First-principles data

Si–N bond cleavage in SiF3-NHSiH3 (a silicon nitride cluster model) by HF2⁻ with NH4⁺ in aqueous solution, 3 additional explicit water molecules, 1 M preassociated etchant, associative pathway | ωB97M-V/C-PCM//B3LYP-D4 (remark: this method missed its lab check; rough, as its top isn't a saddle; ωB97M-V's Si-N barriers are far below those from measured etch rates) | Gibbs energy of activation at 25 °C taken as the largest increase from the reactants or any preceding minimum: 34.4 kJ/mol | base-10 logarithm of the per-bond Eyring rate in s⁻¹ at 25 °C and a pre-associated etchant concentration of 1 mol L⁻¹: 6.8
oxidative attack of H2O2 together with NH3 on the Si–Si bond of the silicon model cluster SiH2(SiH3)-SiH3 in water, 3 further explicit waters, etchant at 1 mol/L, its parts already together, an alternative to the lowest path found, one-step oxidation | r2SCAN-D4/SMD//B3LYP-D4 (remark: this method missed its lab check) | Gibbs energy of activation at 25 °C taken as the largest increase from the reactants or any preceding minimum: 54.9 kJ/mol
the aqueous cleavage of the Si-N bond of Si(NHSiH3)2F-NHSiH3 (a cluster model of silicon nitride) by two HF, 3 further explicit waters, etchant at 1 mol/L, its parts already together, associative path | r2SCAN-D4/SMD//B3LYP-D4 (remark: this method missed its lab check; ωB97M-V's Si-N barriers are far below those from measured etch rates) | Gibbs energy of activation at 25 °C taken as the largest increase from the reactants or any preceding minimum: 41.9 kJ/mol | base-10 logarithm of the per-bond Eyring rate in s⁻¹ at 25 °C and a pre-associated etchant concentration of 1 mol L⁻¹: 5.4
aqueous cleavage of the Ge-F bond of [GeF5-F]²⁻ by water (helped by HF), 3 further explicit waters, etchant at 1 mol/L, an alternative to the lowest path found, dissociative path | LC-ωPBE-D3(BJ)/SMD//B3LYP-D4 (remark: this method missed its lab check; continuum solvation is poor at so high a charge) | Gibbs energy of activation at 25 °C taken as the largest increase from the reactants or any preceding minimum: 87.8 kJ/mol
aqueous reaction of [Ga(OH)3-NH2]⁻, a cluster representing GaN in basic solution, with OH⁻ to cleave the Ga-N bond, reactants plus 3 explicit H2O, etchant conc. 1 M, hydrolysis route | PBE0-D3(BJ)/SMD//B3LYP-D4 (remark: this method missed its lab check; continuum solvation is poor at so high a charge; the metal has fewer neighbors than in many solids, so may react far more easily than its film; the metal may hold too few waters; ωB97M-V's barriers on metals are below measured ones) | Gibbs energy of activation at 25 °C taken as the largest increase from the reactants or any preceding minimum: 19.6 kJ/mol | log10(k_Eyring/s⁻¹) per bond at 25 °C with 1 mol/L etchant: 9.4
Si–Si oxidation reaction between the ClO⁻ anion and the SiH(SiH3)2–SiH3 molecular cluster model of silicon in water, +3 explicit H₂O, c(etchant) = 1 mol/L, stepwise oxidation, alternative to the most favorable path found | ωB97M-V/C-PCM//B3LYP-D4 (remark: this method missed its lab check; the vibrations don't confirm a saddle) | Gibbs energy of activation at 25 °C taken as the largest increase from the reactants or any preceding minimum: 53.5 kJ/mol
cleavage of the Si-H bond in Si(OH)3-H by aqueous F⁻, 1 M etchant, 3 more waters treated explicitly, associative channel | PBE0-D3(BJ)/SMD//B3LYP-D4 (remark: this method missed its lab check) | Gibbs energy of activation at 25 °C taken as the largest increase from the reactants or any preceding minimum: 66.4 kJ/mol | log10(k_Eyring/s⁻¹) per bond at 25 °C with 1 mol/L etchant: 1.2
the aqueous cleavage of the Si-F bond of Si(OH)3-F by water (helped by NH3), 3 further explicit waters, etchant at 1 mol/L, an alternative to the lowest path found, associative path | LC-ωPBE-D3(BJ)/SMD//B3LYP-D4 (remark: this method missed its lab check) | Gibbs energy of activation at 25 °C taken as the largest increase from the reactants or any preceding minimum: 39.8 kJ/mol
Y silicate Y-O bond cleavage by H3PO4 (Y(OH)2(H2O)-OSi(OH)3 cluster, water as solvent), 3 additional explicit waters, etchant concentration 1 mol/L, via initial coordination of the entering group to the metal | PBE0-D3(BJ)/SMD//B3LYP-D4 (remark: this method missed its lab check; rough, as its top isn't a saddle; the metal has fewer neighbors than in many solids, so may react far more easily than its film; the metal may hold too few waters; ωB97M-V's barriers on metals are below measured ones; forms with a further bridge, which can be much lower, were left out) | maximum Gibbs energy rise from the reactants or any on- or off-path minimum to a later transition state at 25 °C: 39.6 kJ/mol | log10(k_Eyring/s⁻¹) per bond at 25 °C with 1 mol/L etchant: 5.9
Si–O bond-breaking reaction of the SiO2 model cluster Si(OSiH3)2(OH)-OSiH3 with HF and AcOH in water, reactants plus 3 explicit H2O, preformed etchant complex conc. 1 M, associative mechanism, alt. to lowest path found | r2SCAN-D4/SMD//B3LYP-D4 (remark: this method missed its lab check) | Gibbs energy of activation at 25 °C taken as the largest increase from the reactants or any preceding minimum: 42.5 kJ/mol
oxidative attack of HO2⁻ on the Ge–H bond of the germanium model cluster Ge(GeH3)F2-H in water, extra explicit H2O: 3, etchant: 1 mol/L, reaction type: multistep oxidation | LC-ωPBE-D3(BJ)/SMD//B3LYP-D4 (remark: this method missed its lab check; ωB97M-V's barriers for Ge and SiGe are far above those from measured etch rates) | maximum Gibbs energy rise from the reactants or any on- or off-path minimum to a later transition state at 25 °C: 147.1 kJ/mol | log10(k_Eyring/s⁻¹) per bond at 25 °C with 1 mol/L etchant: -13.0
the aqueous cleavage of the Ge-Si bond of Ge(GeH3)2(OH)-SiH3 (a cluster model of SiGe) by OH⁻, 3 further explicit waters, etchant at 1 mol/L, associative path | PBE0-D3(BJ)/SMD//B3LYP-D4 (remark: this method missed its lab check; ωB97M-V's barriers for Ge and SiGe are far above those from measured etch rates) | Gibbs energy of activation at 25 °C taken as the largest increase from the reactants or any preceding minimum: 86.8 kJ/mol | log10(k_Eyring/s⁻¹) per bond at 25 °C with 1 mol/L etchant: -2.4
the aqueous cleavage of the Si-N bond of SiF3-NH2 (a cluster model of silicon nitride) by acid hydrolysis with H3O⁺, 3 further explicit waters, etchant at 1 mol/L, an alternative to the lowest path found, associative path | LC-ωPBE-D3(BJ)/SMD//B3LYP-D4 (remark: this method missed its lab check; rough, as a constrained structure stands in for a saddle; a structure keeps a stray imaginary mode; probably too high, as the hydronium must stay beside the bond; ωB97M-V's Si-N barriers are far below those from measured etch rates) | Gibbs energy of activation at 25 °C taken as the largest increase from the reactants or any preceding minimum: 66.2 kJ/mol
the aqueous cleavage of the Ge-H bond of GeH2(SiH3)-H (a cluster model of SiGe) by HF2⁻, 3 further explicit waters, etchant at 1 mol/L, direct path with no adduct | r2SCAN-D4/SMD//B3LYP-D4 (remark: this method missed its lab check; ωB97M-V's barriers for Ge and SiGe are far above those from measured etch rates) | Gibbs energy of activation at 25 °C taken as the largest increase from the reactants or any preceding minimum: 117.2 kJ/mol | log10(k_Eyring/s⁻¹) per bond at 25 °C with 1 mol/L etchant: -7.7
F⁻-induced Zr–N scission under aqueous conditions in the ZrF3-NHZr(OH)3 cluster model of an oxidized zirconium nitride surface, 3 additional explicit waters, etchant concentration 1 mol/L, via initial coordination of the entering group to the metal | r2SCAN-D4/SMD//B3LYP-D4 (remark: this method missed its lab check; the metal has fewer neighbors than in many solids, so may react far more easily than its film; the metal may hold too few waters; ωB97M-V's barriers on metals are below measured ones; forms with a further bridge, which can be much lower, were left out) | Gibbs energy of activation at 25 °C taken as the largest increase from the reactants or any preceding minimum: 74.3 kJ/mol | log10(k_Eyring/s⁻¹) per bond at 25 °C with 1 mol/L etchant: -0.2
the aqueous oxidation of the Si-Ge bond of Si(OSiH3)3-GeH3 (a cluster model of SiGe under its native oxide) by HO2⁻, 3 further explicit waters, etchant at 1 mol/L, multistep oxidation | ωB97M-V/SMD//B3LYP-D4 (remark: this method missed its lab check; ωB97M-V's barriers for Ge and SiGe are far above those from measured etch rates) | Gibbs energy of activation at 25 °C taken as the largest increase from the reactants or any preceding minimum: 40.0 kJ/mol | log10(k_Eyring/s⁻¹) per bond at 25 °C with 1 mol/L etchant: 5.8
rupture of the silicon–silicon bond in a Si(SiH3)F2-SiH3 cluster representing silicon by HF together with H3O⁺ in aqueous medium, with 3 additional explicit waters, etchant as a preformed complex at 1 M, direct adduct-free alternative to the lowest pathway located | DLPNO-CCSD(T)/CBS//B3LYP-D4 plus ωB97M-V/SMD solvation (remark: this method missed its lab check) | Gibbs energy of activation at 25 °C taken as the largest increase from the reactants or any preceding minimum: 127.8 kJ/mol
aqueous cleavage of the Si-B bond of Si(OH)3-BH3⁻ (a cluster model of boron-doped silicon) by OH⁻, 3 further explicit waters, etchant at 1 mol/L, an alternative to the lowest path found, dissociative path | ωB97M-V/SMD//B3LYP-D4 (remark: this method missed its lab check; continuum solvation is poor at so high a charge) | Gibbs energy of activation at 25 °C taken as the largest increase from the reactants or any preceding minimum: 161.5 kJ/mol
aqueous cleavage of the Si-Ge bond of SiH-Ge at a corner of a ten-atom cage cut from silicon and capped with H, as on a (111) face, with Si elsewhere (a cluster model of SiGe) by OH⁻, 3 additional explicit H₂O, etchant at 1 mol L⁻¹, alternative pathway (associative) rather than the lowest found | ωB97M-V/SMD//B3LYP-D4 (remark: this method missed its lab check; rough, as a constrained structure stands in for a saddle; ωB97M-V's barriers for Ge and SiGe are far above those from measured etch rates) | Gibbs energy of activation at 25 °C taken as the largest increase from the reactants or any preceding minimum: 53.1 kJ/mol
breaking of the Si–C bond in Si(CH2SiH3)2(OH)-CH2SiH3 (model cluster for SiC or SiCO) by aqueous HF, dissociative reaction path, 1 M etchant, 3 added explicit waters | PBE0-D3(BJ)/SMD//B3LYP-D4 (remark: this method missed its lab check) | Gibbs energy of activation at 25 °C taken as the largest increase from the reactants or any preceding minimum: 145.8 kJ/mol | log10(k_Eyring/s⁻¹) per bond at 25 °C with 1 mol/L etchant: -12.8
aqueous reaction of [In(OH)3-NH2]⁻, a cluster representing InN in basic solution, with OH⁻ to cleave the In-N bond, reactants plus 3 explicit H2O, etchant conc. 1 M, hydrolysis route | ωB97M-V/C-PCM//B3LYP-D4 (remark: this method missed its lab check; continuum solvation is poor at so high a charge; the metal has fewer neighbors than in many solids, so may react far more easily than its film; the metal may hold too few waters; ωB97M-V's barriers on metals are below measured ones) | Gibbs energy of activation at 25 °C taken as the largest increase from the reactants or any preceding minimum: 17.0 kJ/mol | log10(k_Eyring/s⁻¹) per bond at 25 °C with 1 mol/L etchant: 9.8
aqueous cleavage of the Si-C bond of Si(OH)3-C2H5 (a cluster model of a low-k film, as made or after a plasma) by water, 3 additional explicit water molecules, pure water, direct pathway without an adduct, not the lowest path found | PBE0-D3(BJ)/SMD//B3LYP-D4 (remark: this method missed its lab check) | Gibbs energy of activation at 25 °C taken as the largest increase from the reactants or any preceding minimum: 200.0 kJ/mol
aqueous cleavage of the As-O bond of As(OH)2-OAs(OH)2 (a cluster model of the native oxide of a III-V compound of As) by water, model with 3 extra explicit waters, reacting associatively in pure water | ωB97M-V/C-PCM//B3LYP-D4 (remark: this method missed its lab check) | Gibbs energy of activation at 25 °C taken as the largest increase from the reactants or any preceding minimum: 89.0 kJ/mol | log10 of the pseudo-first-order Eyring rate constant per bond in s⁻¹ at 25 °C in pure water: -2.8
the aqueous cleavage of the Si-N bond of Si(OH)3-NHSi(CH3)3 (a cluster model of SiCN) by water, 3 further explicit waters, in pure water, an alternative to the lowest path found, associative path | r2SCAN-D4/SMD//B3LYP-D4 (remark: this method missed its lab check; ωB97M-V's Si-N barriers are far below those from measured etch rates) | Gibbs energy of activation at 25 °C taken as the largest increase from the reactants or any preceding minimum: 70.4 kJ/mol
aqueous cleavage of the Si-O bond of Si(OSi(OH)3)2(OH)-OSi(OH)3 (a cluster model of SiO2) by HF2⁻, 3 additional explicit H₂O, etchant at 1 mol L⁻¹, alternative pathway (associative) rather than the lowest found | ωB97M-V/C-PCM//B3LYP-D4 (remark: this method missed its lab check) | Gibbs energy of activation at 25 °C taken as the largest increase from the reactants or any preceding minimum: 53.0 kJ/mol
peracetic acid oxidation of the Ge-H bond of GeH3-H in water, one-step oxidation pathway at c_etchant = 1 M, model with 3 additional explicit H₂O | r2SCAN-D4/SMD//B3LYP-D4 (remark: this method missed its lab check; B3LYP-D4 and ωB97M-V disagree, so the saddle may be misplaced; ωB97M-V's barriers for Ge and SiGe are far above those from measured etch rates) | Gibbs energy of activation at 25 °C taken as the largest increase from the reactants or any preceding minimum: 71.7 kJ/mol | log10(k_Eyring/s⁻¹) per bond at 25 °C with 1 mol/L etchant: 0.2
B-O bond-breaking reaction of water with the borosilicate glass model B(OH)2-OSi(OH)3 in aqueous solution (aided by H3PO4), 1 M etchant, 3 more waters treated explicitly, associative channel | LC-ωPBE-D3(BJ)/SMD//B3LYP-D4 (remark: this method missed its lab check) | Gibbs energy of activation at 25 °C taken as the largest increase from the reactants or any preceding minimum: 53.2 kJ/mol | log10(k_Eyring/s⁻¹) per bond at 25 °C with 1 mol/L etchant: 3.5
breaking of the Ge-O bond in a cluster model of GeO2, Ge(OH)3-OGeH3, on reaction with HF in the aqueous phase, 1 M etchant, 3 more waters treated explicitly, associative channel | LC-ωPBE-D3(BJ)/SMD//B3LYP-D4 (remark: this method missed its lab check) | Gibbs energy of activation at 25 °C taken as the largest increase from the reactants or any preceding minimum: 46.7 kJ/mol | log10(k_Eyring/s⁻¹) per bond at 25 °C with 1 mol/L etchant: 4.6
the aqueous cleavage of the Si-O bond of Si(OH)F2-OSiH3 (a cluster model of SiO2) by water (helped by NH4⁺), 3 further explicit waters, etchant at 1 mol/L, an alternative to the lowest path found, associative path | ωB97M-V/C-PCM//B3LYP-D4 (remark: this method missed its lab check) | Gibbs energy of activation at 25 °C taken as the largest increase from the reactants or any preceding minimum: 59.3 kJ/mol
Si-O bond cleavage in SiH3-OH by HF in aqueous solution, 1 M etchant, 3 more waters treated explicitly, associative channel | ωB97M-V/C-PCM//B3LYP-D4 (remark: this method missed its lab check) | Gibbs energy of activation at 25 °C taken as the largest increase from the reactants or any preceding minimum: 60.6 kJ/mol | log10(k_Eyring/s⁻¹) per bond at 25 °C with 1 mol/L etchant: 2.2
the aqueous cleavage of the Ga-O bond of Ga(OH)2(H2O)-OGa(OH)2(H2O) (a cluster model of Ga2O3) by NH3, 3 further explicit waters, etchant at 1 mol/L, a path on which the metal first binds the new group | PBE0-D3(BJ)/SMD//B3LYP-D4 (remark: this method missed its lab check; the metal has fewer neighbors than in many solids, so may react far more easily than its film; the metal may hold too few waters; ωB97M-V's barriers on metals are below measured ones; forms with a further bridge, which can be much lower, were left out) | Gibbs energy of activation at 25 °C taken as the largest increase from the reactants or any preceding minimum: 42.4 kJ/mol | log10(k_Eyring/s⁻¹) per bond at 25 °C with 1 mol/L etchant: 5.4
aqueous Si–O hydrolysis (cluster: Si(OH)3-OSiH3, model for: SiO2, reagent: H2O, assisting species: H3PO4), 3 additional explicit H₂O, etchant at 1 mol L⁻¹, alternative pathway (associative) rather than the lowest found | ωB97M-V/SMD//B3LYP-D4 (remark: this method missed its lab check) | Gibbs energy of activation at 25 °C taken as the largest increase from the reactants or any preceding minimum: 84.5 kJ/mol